SnS2, sheet, +2% biaxial strain in its plane / PBE+D3 / ionization potential 6.95 eV
FeCrBr6, 2D sheet, biaxially strained in plane by +0.8% / PBE (remark: not the ground state) / ionization potential 6.57 eV